Crystal  System  Theory  Remark  Result
gaseous FeBr2(CO)4  name: dibromotetracarbonyliron  r²SCAN-D4//ωB97X-D3(BJ)  not checked against measurements  vertical ionization potential 8.62 eV; adiabatic ionization energy (AIE) 8.64 eV; vertical electron affinity 1.72 eV; electron affinity E(optimized neutral) − E(optimized anion) 2.53 eV; vertical electron detachment energy of the anion 3.26 eV
F_O in a-Ga2O3  in place of an O atom that had three Ga nearest neighbors at 1.81, 1.89 and 1.90 Å  HSE06 (relaxed in HSE06)  a learned potential made the glass; not checked against measurements; one site in one model  O vacancy filling energy relative to ½F2 (q = 0 empty, q = +1 filled, E_F at the CBM, negative if exothermic) -3.18 eV; O vacancy filling energy relative to ½F2 (q = +2 empty, q = +1 filled, E_F at the CBM, negative if exothermic) -6.27 eV
Br–Bi pair (neutral atoms, isolated)  lowest electronic state found, interaction energy divided by the bare nuclear Coulomb repulsion  scalar-relativistic r²SCAN  not checked against measurements  screening function at an interatomic distance of 0.35 Å 0.0832; screening function at an interatomic distance of 0.4 Å 0.0657; screening function at an interatomic distance of 0.45 Å 0.0521; screening function at an interatomic distance of 0.5 Å 0.0413; screening function at an interatomic distance of 0.6 Å 0.0270; screening function at an interatomic distance of 0.7 Å 0.0185
bare Ru(0001)  band of the antisymmetric deformation of CH3 bonded to N (mixed with the umbrella of CH3 bonded to N; the higher in wavenumber of 2 such; 2 modes per cell) at the reacting site before the step NMe2* + H* → HNMe2 (earlier: HNMe2 dissociates at a bond to H), 1.0 nm² cell  r²SCAN+rVV10  -  fraction of the band's vibrational character from the assigned motion 68 %
the reaction CHCHCHCHCHC* → CHCHCCHCHC* + H* on Ni(111)  -  RPBE//rev-vdW-DF2  -  intrinsic activation energy of the surface step, from the adsorbed reactant 0.70 eV
α-cristobalite SiO2(101) surface with 4.9 single silanol groups per nm²  N atom (in a molecule with no bond to the surface; bonded to 2 C and Si; accepting an H bond from O) of intact adsorbed SiMe3(NMe2), coverage 0.61 × 10¹⁴ cm⁻²  PBEsol ΔSCF on r²SCAN+rVV10 geometries  not checked against measurements  XPS chemical shift of N 1s with respect to N bonded to 2 C and one Si in gaseous (dimethylamino)trimethylsilane 0.61 eV
β-Si3N4 (0001) surface with NH2 and NH densities of 6.0 and 6.0 nm⁻², respectively  reaction N-TaCl4* + NH3 → N-TaCl3(NH2)* + HCl (co-reactant's ligand exchange; following N-H* + TaCl5 → N-TaCl4* + HCl; the grafted Ta is bonded to one N of the surface; one surface proton has also moved), surface supercell of 1.50 nm²  HSE06-D3(BJ)//r²SCAN+rVV10  not checked against measurements  adsorption energy before reaction (negative if bound) -0.86 eV; energy change from the separated reactants to the separated products, at the energetically preferred site found 0.91 eV
interstitial H in amorphous In-Ga oxide (In:Ga = 3:1)  180-atom sample no. 6  HISS + transition-state theory with r²SCAN prefactors  a learned potential made the glass; the activation energy is too high, to judge by measurements; the highest saddle's energy is only estimated  activation energy of the defect diffusion coefficient, charge +1, 100–400 °C 1.03 eV; base-10 logarithm of the diffusivity prefactor D_0 in cm²/s in the +1 charge state, 100–400 °C -1.9
a-MoO3 with 4.1 OH/nm² (Mo native oxide model)  reaction O-H* + MoCl5 → O-MoCl4* + HCl (with that O pulled off the surface), 1.46 nm² supercell, gas pressure 10 Pa  transition-state theory on rev-vdW-DF2//r²SCAN+rVV10  this method missed its lab check on sticking probabilities; an upper limit; from a constrained structure, not a true saddle; one patch of a glass that a learned potential made; other bonds change too; with estimated vibrations  log10(r_net / s⁻¹) per site at 150 °C, competing reactions neglected 1.0; log10(r_net / s⁻¹) per site at 250 °C, competing reactions neglected 0.7; log10(r_net / s⁻¹) per site at 350 °C, competing reactions neglected 0.5; log10(r_net / s⁻¹) per site at 450 °C, competing reactions neglected 0.4
InF3(01-12)  reaction In(acac)3* → In vacancy + In(acac)3(g) at a top In atom (originally bonded to 6 F), 1.17 nm² cell  RPBE//r²SCAN+rVV10  not checked against measurements; a state may be metastable; crowded by its periodic images  desorption energy (E_des) of the etch product -1.10 eV
bare anatase TiO2(101)  ordered monolayer of the thiol C12H10S (R-SH → RS* + H*, R = biphenyl-4-yl, H* on a surface anion), 3.45 molecules per nm², 2 per cell  rev-vdW-DF2  this kind of calculation missed its lab check; such changes were mostly too negative; protons moved, so the layer isn't quite the equation's product  work function shift relative to the uncoated surface, from the vacuum potential step in the absence of band bending -0.91 eV
gas-phase dissociative ionization e⁻ + (SiMeCl2)2 → CH3SiCl2SiCl2 + CH3⁺ + 2 e⁻  parent molecule: 1,1,2,2-tetrachloro-1,2-dimethyldisilane  r²SCAN-D4//ωB97X-D3(BJ)  not checked against measurements  thermochemical threshold at 0 K 13.66 eV